First-principles data

With HSEsol, we obtain for Ga substituting for In in wurtzite InN (space group P63mc) (1 in 18) a computed maximum gap around the Fermi energy of 0.751 eV and a computed electronic gap between occupied and empty levels of 0.751 eV. When undoped InN (P63mc) is measured, the band gap is 0.7 eV (300 K, direct). Calculations on a (010) surface slab of calcium fluoride (CaF2) (about 8 Å thick, with bromine in place of the outermost fluorine) with r²SCAN+D3(BJ) yield a CBM depth below vacuum of 3.45 eV. With optB86b-vdW, we obtain for SnZrHfSe6 (space group P3m1, No. 156) a computed electronic gap between occupied and empty levels of 0.166 eV. Calculations on Zn substituting for Ni in Fe3CoNi2 (space group Pmmm) (1 in 12) with PET-OMat-S (machine-learned potential) yield a ΔE_sub of 0.06 eV. With PBE, we obtain for NiPtGeSi (space group P4mm, No. 99) a Fermi velocity averaged over the Fermi surface of 6.434 10⁵ m/s. Calculations on the (010) Cd3SSeTe surface (space group Imm2, No. 44) (6.6 Å thick film) with PW91 yield a computed Eg (direct) of 1.254 eV. With LDA, we obtain for the point defect Nb_{Mo}^0 in MoNbS2Se2 (space group P-6m2, No. 187) (24-atom supercell) (remark: doubtful) a D(E) averaged from about 0.4 eV below to about 0.4 eV above EF of 0.523 states/eV per atom. Calculations on InLa2Sr (space group Fm-3m, No. 225) with PET-MAD-S 1.6 (machine-learned potential) yield a formation energy from the elements of -0.20 eV/atom. Calculations on the (10-10) Ti2ZrN3 surface (space group P-3m1, No. 164) (8.0 Å thick film) with WC yield a D(E) averaged from about 0.2 eV below to about 0.2 eV above EF of 0.538 states/eV per atom. With PBEsol, we obtain for the (10-10) surface of Li2SnF6 (space group P-31m) (8.7 Å film) a VBM depth below vacuum of 8.81 eV. With PBEsol, we obtain for the (100) surface of Mg2SnSiN4 (space group I-4) (7.1 Å film) (remark: doubtful: the cells may differ in a second way, such as a distortion that only some of them made, so their differences needn't come from the stated change) a surface formation energy of 2.98 J m⁻². With PBEsol+D3(BJ), we obtain for the (11-20) CuPt-type GaInP2 surface (4.1 Å thick film) (remark: doubtful: it includes the strain energy of another functional's geometry) a surface formation energy of 0.81 J m⁻². With LDA, we obtain for O substituting for N in Zr2AlN (space group P63/mmc) (1 in 8) a D(E) averaged from about 0.4 eV below to about 0.4 eV above EF of 0.393 states/eV per atom. Calculations on the point defect Ga_{Ta} (site 2 of 2) in tantalum carbide (TaC) (space group P63mc, No. 186) (1 of 16 replaced) with PBEsol (remark: doubtful: it includes the strain energy of another functional's geometry) yield a ΔE_sub of 2.08 eV. Calculations on the point defect Sb_{As} in Ga2AsBi (space group R3m, No. 160) (1 of 13 replaced) with PBE+D3(BJ) (remark: doubtful: it includes the strain energy of another functional's geometry) yield a ΔE_sub of 0.15 eV. With LDA, we obtain for the (001) rock-salt scandium nitride surface (11.3 Å thick film) a surface formation energy of 1.50 J m⁻². With PBE, we obtain for ZrSi3O8 (space group C2, No. 5) a computed maximum gap around the Fermi energy of 5.416 eV and a computed electronic gap between occupied and empty levels of 5.416 eV. Calculations on the (001) surface plane of rutile (titanium dioxide) (4.5 Å thick film) with PBEsol yield a CBM depth below vacuum of 4.11 eV. In experiments on TiO2 (rutile, P42/mnm), the electron affinity is 3.9 eV (approximate). Calculations on the point defect Sb_{Se} in vanadium diselenide (VSe2) (space group P-3m1, No. 164) (doped at 1 in 16, biaxially strained by +1.5% in the (0001) plane) with LDA (remark: doubtful: it includes the strain energy of another functional's geometry) yield a ΔE_sub of 1.22 eV. With PBE, we obtain for the (110) surface plane of niobium phosphide (NbP) (space group I41md, No. 109) (5.9 Å thick film) (remark: doubtful: it includes the strain energy of another functional's geometry) a surface formation energy of 2.14 J m⁻². Calculations on GaGe2SbTe5 (space group P3m1) with rVV10 yield an a-axis lattice constant of 4.276 angstrom and a unit cell dimension c of 17.02 angstrom. Calculations on GaBP2 (space group R3m, No. 160) with HSE06@PBE yield a computed energy band gap of 1.07 eV. Calculations on SnHfO4 (space group Cmmm, No. 65) with GLLB-SC yield a computed energy band gap of 4.89 eV. Calculations on AlN (space group F-43m) with WC yield a computed energy band gap of 3.20 eV. Measurements on AlN (F-43m) find a band gap of 5.34 eV (zincblende). Calculations on the (11-20) GaInNAs surface (space group P3m1, No. 156) (5.6 Å thick film) with PBE yield a VBM depth below vacuum of 4.80 eV. With SevenNet-l3i5 (machine-learned potential), we obtain for the point defect C_{N} (4-fold site) in AlBN2 (space group Pm, No. 6) (1 of 16 replaced) (remark: doubtful) a ΔE_sub of 2.93 eV. Calculations on the (110) 3C-silicon carbide surface (7.7 Å slab, dangling bonds saturated with H) with r²SCAN+D3(BJ) yield a CBM depth below vacuum of 2.87 eV. Calculations on the (100) Al6CuIrMo surface (space group I4mm, No. 107) (4.0 Å thick film) with LDA yield an average nearest-neighbor distance of 2.428 angstrom, a film thickness (nucleus to nucleus) of 3.276 angstrom and a minimum nearest-neighbour distance of 2.371 angstrom. Calculations on CsCl-type HgLa (space group Pm-3m, No. 221) with rSCAN (remark: doubtful) yield a D(E) averaged from about 0.4 eV below to about 0.4 eV above EF of 1.073 states/eV per atom. Calculations on HfSiO4 (space group Pmn21) with r²SCAN yield a computed energy band gap of 3.54 eV. When HfSiO4 (amorphous) is measured, the band gap is 6.0 eV. Calculations on the (100) surface plane of lithium calcium silicate (Li2CaSiO4) (space group I-42m, No. 121) (12.6 Å thick film) with r²SCAN yield an average nearest-neighbor distance of 1.793 angstrom, a film thickness (nucleus to nucleus) of 11.93 angstrom and a minimum nearest-neighbour distance of 1.617 angstrom. Calculations on the (001) Nb3CN2 surface (space group Immm, No. 71) (9.4 Å thick film) with PBE yield an E_vac − EF of 3.38 eV.